We ran harmonic transition-state theory on RPBE//rev-vdW-DF2 on the dissociation of adsorbed CH2OH into adsorbed CHOH and H on the Al/Co-terminated CoAl(110) surface and found that its log10 of the rate constant of the forward reaction in s⁻¹ at 200 °C is 11.9, its log10 of the rate constant of the forward reaction in s⁻¹ at 300 °C is 12.2, its log10 of the rate constant of the forward reaction in s⁻¹ at 400 °C is 12.4 and its log10 of the reverse rate constant in s⁻¹ at 300 °C, per site at unit coverages is 8.3. When the dissociation of adsorbed CHC into adsorbed C2 and H on the Al/Ir-terminated IrAl(110) surface is calculated with harmonic transition-state theory on rev-vdW-DF2 (remark: this method missed its lab check on barriers), the log10 of the rate constant of the forward reaction in s⁻¹ at 200 °C is 3.1, the log10 of the rate constant of the forward reaction in s⁻¹ at 300 °C is 4.9, the log10 of the rate constant of the forward reaction in s⁻¹ at 400 °C is 6.2 and the log10 of the reverse rate constant in s⁻¹ at 300 °C, per site at unit coverages is 3.7. We ran harmonic transition-state theory on optB88-vdW//rev-vdW-DF2 on the reaction Ta(N(CH3)2)5* → Ta(CH3NCH2)(N(CH3)2)4* + H* on Si-terminated TaSi2(10-12) (remark: the same calculation in rev-vdW-DF2 missed its lab check on barriers; the barrier may be too low, as DFT didn't follow the whole path) and found that its log10 of the rate constant of the forward reaction in s⁻¹ at 200 °C is 9.8, its log10 of the rate constant of the forward reaction in s⁻¹ at 300 °C is 10.5, its log10 of the rate constant of the forward reaction in s⁻¹ at 400 °C is 11.0, its log10 of the reverse rate constant in s⁻¹ at 300 °C, per site at unit coverages is 11.2 and its log10 of the probability of reaction per surface impingement from the gas at 300 °C is 0.0. When the decomposition of the BO adsorbate to B and O adatoms on ruthenium (0001) is calculated with harmonic transition-state theory on rev-vdW-DF2 (remark: this method missed its lab check on barriers), the log10 of the rate constant of the forward reaction in s⁻¹ at 200 °C is -7.7, the log10 of the rate constant of the forward reaction in s⁻¹ at 300 °C is -4.2, the log10 of the rate constant of the forward reaction in s⁻¹ at 400 °C is -1.8 and the log10 of the reverse rate constant in s⁻¹ at 300 °C, per site at unit coverages is 0.0. When the reaction Al(N(CH3)2)* + H* → Al* + HN(CH3)2* on Al-terminated θ-CuAl2(001) is calculated with harmonic transition-state theory on rev-vdW-DF2 (remark: this method missed its lab check on barriers; the saddle is only one stage's, and another may be higher; DFT didn't follow the whole path), the log10(k_f/s⁻¹) at 200 °C, per site at unit coverages is 0.6, the log10(k_f/s⁻¹) at 300 °C, per site at unit coverages is 3.0, the log10(k_f/s⁻¹) at 400 °C, per site at unit coverages is 4.7 and the log10 of the reverse rate constant in s⁻¹ at 300 °C, per site at unit coverages is 3.0. When AlCl2F* -> AlClF* + Cl* on γ-TiAl(110) with Al termination is calculated with harmonic transition-state theory on RPBE//rev-vdW-DF2, the log10 of the rate constant of the forward reaction in s⁻¹ at 200 °C is 9.5, the log10 of the rate constant of the forward reaction in s⁻¹ at 300 °C is 10.1, the log10 of the rate constant of the forward reaction in s⁻¹ at 400 °C is 10.5, the log10 of the reverse rate constant in s⁻¹ at 300 °C, per site at unit coverages is 11.4 and the log10 of the probability of reaction per surface impingement from the gas at 300 °C is 0.0. When the reaction CH3CH2CH2* → CH3CH2CH* + H* on N-terminated ε-TaN(10-11) is calculated with harmonic transition-state theory on rev-vdW-DF2 (remark: this method missed its lab check on barriers), the log10 of the rate constant of the forward reaction in s⁻¹ at 200 °C is 5.8, the log10 of the rate constant of the forward reaction in s⁻¹ at 300 °C is 7.1, the log10 of the rate constant of the forward reaction in s⁻¹ at 400 °C is 8.0 and the log10 of the reverse rate constant in s⁻¹ at 300 °C, per site at unit coverages is 1.2. When the elementary step C2H6* → C2H5* + H* on the Ru/Si-terminated (110) surface of RuSi in the CsCl structure type is calculated with harmonic transition-state theory on RPBE//rev-vdW-DF2 (remark: the reactant is unbound in this method, so this means little), the log10 of the rate constant of the forward reaction in s⁻¹ at 200 °C is -0.8, the log10 of the rate constant of the forward reaction in s⁻¹ at 300 °C is 1.3 and the log10 of the rate constant of the forward reaction in s⁻¹ at 400 °C is 2.9.